PET-OMat-S (machine-learned potential) run on Ag₃PO₄ in C2/c, +2% biaxial strain in the (010) plane finished: energy relative to the unstrained cell = 2.406 meV/atom, mean in-plane stress, positive in tension = 1.282 GPa
PET-OMat-S (machine-learned potential) run on cubic Laves phase Zn₂Zr, -3% uniaxial strain along [001] finished: energy relative to the unstrained cell = 7.106 meV/atom, uniaxial stress, positive in tension = -4.516 GPa